Computed values

YPt2Si (space group Pnma) was studied in r²SCAN, where its calculated bandgap energy equals 0.00 eV.